DFT results

Crystal & Theory & Remark & Result \\
\hline
Ni(001)/Y$_{2}$SiO$_{5}$($\bar{1}$11) (X2 oxyorthosilicate type) interface & r2SCAN+rVV10 & this method failed a lab check: a work of adhesion's change between two substrates & reversible work per unit area to separate the interface into two free surfaces 1.43 J/m2; adhesion work (no more than twice the surface energy of the metal) 1.43 J/m2; contact angle (CA) 121 deg \\
SiS$_{2}$(100) [Ibam]/SrIn$_{2}$P$_{2}$(0001) [P6$_{3}$/mmc] stack & r2SCAN+rVV10 & - & work per unit area to separate the interface into two free surfaces 0.315 J/m2; shortest nearest-neighbor distance across the interface 2.81 Å; interface dipole -0.589 eV \\